| Compound | System | Functional | Remark | Mean size of the quadrupole coupling C_Q of ¹⁷O (over all) [MHz] | Mean size of the quadrupole coupling C_Q of ¹⁷O (over the 43 bonded to 3 metals) [MHz] | Mean size of the quadrupole coupling C_Q of ¹⁷O (over the 64 bonded to 4 metals) [MHz] |
|---|---|---|---|---|---|---|
| amorphous indium gallium oxide with an atomic In:Ga ratio of 2:1 | 108 O atoms, defect-free, quenched sample 8 | r2SCAN with semicore states | such values missed their lab check; a learned potential made the glass | 3.40 | 4.67 | 2.58 |